First-principles data

We ran r2SCAN+rVV10 on a surface N atom (bonded to 5 Ta, and to Ti of the adsorbate; 0.6 Å below the adsorbate-free surface's top heavy atom) beside intact adsorbed TiCl4 on clean c-TaN(100) with a distorted structure (adsorbate coverage of 0.65 per nm²) (remark: the thin slab distorts; the surface is metastable, as it has a lower form) and found that its length of the shortest nitrogen–tantalum bond is 2.20 Å, its longest N–Ta bond length is 2.25 Å and its bond length between surface N and adsorbate Ti is 2.03 Å.